First-principles data

Within ωB97X-D3(BJ), the gas-phase RhCl(CO)2···SiH2I2 adduct formed prior to ligand exchange to RhI(CO)2 and SiH2ClI (singlet) is found to have an interatomic distance R(Rh-Cl) for the bond cleaved during the reaction of 2.33 Å, a MBO(Rh–Cl) for the bond broken during the reaction of 0.63, an interatomic distance R(Si-I) for the bond cleaved during the reaction of 2.48 Å, a MBO(Si–I) for the bond broken during the reaction of 0.96, a separation of the rhodium and iodine atoms between which the reaction forms a bond of 2.64 Å and a Mayer bond order of the Rh–I bond formed in the reaction of 0.54.

Within optB88-vdW//rev-vdW-DF2, the reaction C6H6* → CHCHCHCHCHCH* on W(110) (remark: the same calculation in rev-vdW-DF2 missed its lab check) is found to have a forward activation barrier from the adsorbed reactant of 1.00 eV and an apparent activation barrier, referenced to the gas-phase reactant of -1.29 eV.

Within harmonic transition-state theory on r2SCAN+rVV10//rev-vdW-DF2, H loss from SiH4* to give SiH3* and H* on Si-terminated C49-TiSi2(021) (a axis shortest, b axis longest) (remark: the same calculation in rev-vdW-DF2 missed its lab check on barriers) is found to have a base-10 logarithm of the forward reaction rate constant in s⁻¹ at 200 °C of 12.3, a base-10 logarithm of the forward reaction rate constant in s⁻¹ at 300 °C of 12.3, a base-10 logarithm of the forward reaction rate constant in s⁻¹ at 400 °C of 12.3, a log₁₀(k_−1/s⁻¹), reverse step, per site with θ = 1 for each reacting adsorbate, T = 300 °C of 1.3 and a log10 γ at 300 °C, γ = reaction probability per gas-surface collision of -1.1.

A vacancy of N next to interstitial H in h-BN (space group P63/mmc) (at the measured lattice, charge -1, C1 but nearly Cs symmetry, atom: the defect's H, with 1 B as neighbours) was studied in r2SCAN, where its maximum eigenvalue of the atom's 3×3 on-site Hessian block (all other atoms frozen) equals 26.3 eV/Å², its intermediate principal value of the onsite force-constant tensor Φii (all other atoms clamped) equals 4.18 eV/Å², its on-site force constant along the softest direction (all other atoms fixed) equals 3.08 eV/Å² and its decrease in harmonic zero-point energy on replacing hydrogen with deuterium equals 82 meV.

Within rev-vdW-DF2, the elementary step CCHCHC(C)CHC* + * → CCHCHCCHC* + C* on Rh(111) (remark: not checked against measurements) is found to have a surface reaction energy ΔE, each adsorbate in its own cell of 0.17 eV.

Within RPBE//rev-vdW-DF2, phosphorus adatom on the (211) surface of iridium (remark: the same calculation in rev-vdW-DF2 missed its lab check) is found to have a ΔEf [PH3(g)/H2(g) reference] of -2.30 eV.

Within transition-state theory with Eckart tunneling on ωB97M-V//ωB97X-D3(BJ), the gas-phase protolysis Ru(C2H5)Cp(CO)2 + CH3CH(CH3)OH → Ru(CH3CH(CH3)O)Cp(CO)2 + C2H6 (remark: this method missed its lab check on rates) is found to have a log10 of the per-collision reaction probability at 100 °C in the high-pressure limit of -36.0, a log10 of the per-collision reaction probability at 200 °C in the high-pressure limit of -29.9, a log10 of the per-collision reaction probability at 300 °C in the high-pressure limit of -25.8 and a log10 of the per-collision reaction probability at 400 °C in the high-pressure limit of -23.0.

A Zn atom (bonded to 4 O at 1.90 to 2.08 Å) in amorphous oxide with a metal composition of In:Ga:Zn = 1:3:6 (defect-free, quenched sample 2) was studied in HSE06 on r2SCAN geometries (remark: such values missed their lab check; a learned potential made the glass), where its QCC C_Q for Zn-67 equals 20.9 MHz.

Within harmonic transition-state theory on optB88-vdW//rev-vdW-DF2, conversion of the ring species cyclo[CCH2CH2CHCHCHCH2CH]* to cyclo[CCCH2CH2CHCHCHCH2]* with release of H* onto Al/Ir-terminated IrAl(110) (remark: the same calculation in rev-vdW-DF2 missed its lab check on barriers) is found to have a base-10 logarithm of the forward reaction rate constant in s⁻¹ at 200 °C of 13.0, a base-10 logarithm of the forward reaction rate constant in s⁻¹ at 300 °C of 13.1, a base-10 logarithm of the forward reaction rate constant in s⁻¹ at 400 °C of 13.1 and a log₁₀(k_−1/s⁻¹), reverse step, per site with θ = 1 for each reacting adsorbate, T = 300 °C of 6.2.

Within ωB97M-V/C-PCM//B3LYP-D4, the aqueous cleavage of the Si-H bond of Si(AsH2)(SiH3)(OH)-H (a cluster model of silicon with arsenic) by water (3 further explicit waters, in pure water, associative path) (remark: this method missed its lab check) is found to have a G(reactant complex) − G(separated reactants) at 25 °C of 17.2 kJ mol⁻¹, a free energy of activation from the separated reactants to the first transition state at 25 °C (Si–O bond formation with 2 hydrogen transfers) of 105.9 kJ mol⁻¹, a free energy of the adduct intermediate relative to the isolated reactants at 25 °C of 101.9 kJ mol⁻¹, a ΔG‡ of TS2 (Si–H scission with H transfer, 25 °C) measured from the separated reactants of 107.4 kJ mol⁻¹ and a product-complex free energy at 25 °C, referenced to the free reactants of -68.2 kJ mol⁻¹.

Within rev-vdW-DF2 + harmonic transition-state theory, near-surface diffusion of atomic N into the Cu(111) slab (2.0 N atoms/nm², from its most stable site up to 2.15 Å deep to that 2.15 to 4.3 Å deep) is found to have a log₁₀ rate constant (s⁻¹) at 200 °C of -5.0, a log₁₀ rate constant (s⁻¹) at 300 °C of -1.9 and a log₁₀ rate constant (s⁻¹) at 400 °C of 0.3.

Within HSE06 on r2SCAN geometries, F_C at the Si-core 90° Shockley partial in the basal plane of SiC (carborundum) (space group P6_3mc, no. 186) (4H polytype, Burgers vector 1/3⟨1-100⟩, line along ⟨11-20⟩, glide plane (0001), core structure: glide set, with the double-period reconstruction, one defect per 12.3 Å of line) (remark: not checked against measurements) is found to have a 0/-1 charge-state transition energy in the bulk crystal, away from the dislocation, referenced to the bulk valence band edge of 3.02 eV.

CH3CH(CH2)CH3_ads → CH3C(CH2)CH3_ads + H_ads on aluminum-terminated RuAl(100) was studied in harmonic transition-state theory on optB88-vdW//rev-vdW-DF2 (remark: the same calculation in rev-vdW-DF2 missed its lab check on barriers), where its base-10 logarithm of the forward reaction rate constant in s⁻¹ at 200 °C equals 4.3, its base-10 logarithm of the forward reaction rate constant in s⁻¹ at 300 °C equals 5.9, its base-10 logarithm of the forward reaction rate constant in s⁻¹ at 400 °C equals 6.9 and its log₁₀(k_−1/s⁻¹), reverse step, per site with θ = 1 for each reacting adsorbate, T = 300 °C equals 8.4.

dissociation of adsorbed SiF3CH3 into adsorbed SiF2CH3 and an adsorbed F atom on Si-terminated MnP-type RhSi(011) (axes b < a < c) was studied in rev-vdW-DF2 (remark: this method missed its lab check), where its forward activation barrier from the adsorbed reactant equals 0.76 eV and its apparent activation barrier, referenced to the gas-phase reactant equals 0.43 eV.

Within scalar-relativistic r2SCAN, the titanium–lutetium neutral-atom pair in isolation (lowest electronic state found, classical scattering by the repulsive part of the potential, Ti striking Lu at rest, by laboratory energy) (remark: not checked against measurements) is found to have a nuclear stopping cross-section Sn(E) at E = 127 eV of 171 eV Å², a nuclear stopping cross-section Sn(E) at E = 382 eV of 328 eV Å², a nuclear stopping cross-section Sn(E) at E = 1274 eV of 618 eV Å² and a nuclear stopping cross-section Sn(E) at E = 3821 eV of 991 eV Å².

Interstitial Cu (Cu_i) diffusion in monoclinic hafnium dioxide (path: the lowest for long-range travel, charge +2) was studied in r2SCAN (remark: a rival form or path lies close; the supercell may bias an open shell's anisotropy; not checked against measurements), where its Em(ΔV/V0 = -1.5%, hydrostatic strain) equals 3.265 eV, its Em(ΔV/V0 = +1.5%, hydrostatic strain) equals 3.032 eV, its migration barrier Em (ε_biaxial = -2%, (001) plane) equals 3.188 eV, its migration energy at -1% strain under uniaxial stress along [100] equals 3.108 eV and its migration energy at +1% strain under uniaxial stress along [100] equals 3.189 eV.